Calculated properties

amorphous InGaZnO_x (In/Ga/Zn molar ratio 1/4/1), O atom (bonded to 3 Ga at 1.87 to 2.03 Å), non-defective cell, melt-quench realization 8 by r²SCAN (remark: such values missed their lab check; a learned potential made the glass) => ¹⁷O QCC (C_Q) 5.85 MHz, EFG tensor asymmetry 0.17
amorphous Ga-Zn mixed oxide with a molar Ga-to-Zn ratio of 1:5, hydroxyl's O at an O vacancy holding two H (charge +2) by LAK ΔSCF on r²SCAN geometries (remark: a learned potential made the glass; some sites include a lasting rearrangement of the glass) => 1-standard-deviation spread of the O 1s XPS chemical shift over 7 sites 0.36 eV